Q: What does scalar-relativistic r2SCAN give for an isolated Nb⁰–Ag⁰ atom pair (pair energy minus the sum of the isolated-atom energies, lowest state found) (remark: not checked against measurements)?
A: The interaction energy at a separation of 1.3 Å is 53.02 eV, the interaction energy at a separation of 1.4 Å is 34.43 eV, the interaction energy at a separation of 1.5 Å is 22.28 eV, the interaction energy at a separation of 1.6 Å is 14.27 eV, the interaction energy at a separation of 1.8 Å is 5.426 eV and the interaction energy at a separation of 2 Å is 1.404 eV.

Q: What does scalar-relativistic Hartree-Fock give for an isolated Kr⁰–In⁰ atom pair (pair energy minus the sum of the isolated-atom energies, lowest state found) (remark: not checked against measurements)?
A: The interaction energy at a separation of 0.7 Å is 894.1 eV, the interaction energy at a separation of 0.8 Å is 549.3 eV, the interaction energy at a separation of 0.9 Å is 338.5 eV, the interaction energy at a separation of 1 Å is 214.5 eV, the interaction energy at a separation of 1.1 Å is 140.8 eV and the interaction energy at a separation of 1.2 Å is 95.28 eV.

Task: estimate the scalar-relativistic ωB97M-V result for an isolated Mo⁰–Hg⁰ atom pair (pair energy minus the sum of the isolated-atom energies, lowest state found) (remark: not checked against measurements).
Answer: interaction energy at a separation of 2.6 Å 0.092 eV and interaction energy at a separation of 2.8 Å -0.141 eV

Q: What does scalar-relativistic ωB97M-V give for an isolated P⁰–Sr⁰ atom pair (pair energy minus the sum of the isolated-atom energies, lowest state found) (remark: not checked against measurements)?
A: The interaction energy at a separation of 0.5 Å is 1146.4 eV, the interaction energy at a separation of 0.6 Å is 646.5 eV, the interaction energy at a separation of 0.7 Å is 398.4 eV, the interaction energy at a separation of 0.8 Å is 263.0 eV, the interaction energy at a separation of 0.9 Å is 178.2 eV and the interaction energy at a separation of 1 Å is 120.0 eV.

Task: estimate the scalar-relativistic PBE0 result for an isolated Zn⁰–Lu⁰ atom pair (pair energy minus the sum of the isolated-atom energies, lowest state found) (remark: not checked against measurements).
Answer: interaction energy at a separation of 1.4 Å 27.33 eV, interaction energy at a separation of 1.5 Å 18.52 eV, interaction energy at a separation of 1.6 Å 12.76 eV, interaction energy at a separation of 1.8 Å 6.256 eV, interaction energy at a separation of 2 Å 3.107 eV and interaction energy at a separation of 2.2 Å 1.344 eV

Task: estimate the scalar-relativistic Hartree-Fock result for an isolated pair of neutral Ta atoms (lowest electronic state found, relative to the separate atoms) (remark: not checked against measurements; lacks spin-orbit coupling, which matters here).
Answer: interaction energy at a separation of 1.8 Å 5.040 eV and interaction energy at a separation of 2 Å 1.995 eV

Task: estimate the scalar-relativistic MP2 result for an isolated Mn⁰–Co⁰ atom pair (pair energy minus the sum of the isolated-atom energies, lowest state found) (remark: not checked against measurements).
Answer: interaction energy at a separation of 0.25 Å 7366.6 eV, interaction energy at a separation of 0.3 Å 4736.9 eV, interaction energy at a separation of 0.35 Å 3217.2 eV, interaction energy at a separation of 0.4 Å 2283.9 eV, interaction energy at a separation of 0.45 Å 1599.4 eV and interaction energy at a separation of 0.5 Å 1111.4 eV

Q: What does scalar-relativistic Hartree-Fock give for the isolated neutral B–B diatomic system (pair energy minus the sum of the isolated-atom energies, lowest state found) (remark: not checked against measurements)?
A: The interaction energy at a separation of 0.05 Å is 5362.3 eV, the interaction energy at a separation of 0.07 Å is 3460.0 eV, the interaction energy at a separation of 0.1 Å is 2113.0 eV, the interaction energy at a separation of 0.125 Å is 1521.8 eV, the interaction energy at a separation of 0.15 Å is 1144.4 eV and the interaction energy at a separation of 0.2 Å is 695.9 eV.

Task: estimate the scalar-relativistic MP2 result for an isolated I⁰–Os⁰ atom pair (pair energy minus the sum of the isolated-atom energies, lowest state found) (remark: not checked against measurements).
Answer: interaction energy at a separation of 1.1 Å 209.7 eV

Task: estimate the scalar-relativistic ωB97M-V result for an isolated pair of neutral C and Lu atoms (lowest electronic state found, relative to the separate atoms) (remark: not checked against measurements).
Answer: interaction energy at a separation of 0.2 Å 6871.5 eV, interaction energy at a separation of 0.25 Å 4165.4 eV, interaction energy at a separation of 0.3 Å 2707.9 eV, interaction energy at a separation of 0.35 Å 1828.5 eV, interaction energy at a separation of 0.4 Å 1263.7 eV and interaction energy at a separation of 0.45 Å 894.3 eV

Task: estimate the scalar-relativistic LDA result for an isolated Br⁰–Ag⁰ atom pair (pair energy minus the sum of the isolated-atom energies, lowest state found) (remark: not checked against measurements).
Answer: interaction energy at a separation of 2.2 Å -3.381 eV

Q: What does scalar-relativistic ωB97M-V give for an isolated Cu⁰–Kr⁰ atom pair (pair energy minus the sum of the isolated-atom energies, lowest state found) (remark: not checked against measurements)?
A: The interaction energy at a separation of 0.25 Å is 10610.3 eV, the interaction energy at a separation of 0.3 Å is 6968.3 eV, the interaction energy at a separation of 0.35 Å is 4608.3 eV, the interaction energy at a separation of 0.4 Å is 3188.0 eV, the interaction energy at a separation of 0.45 Å is 2293.0 eV and the interaction energy at a separation of 0.5 Å is 1673.0 eV.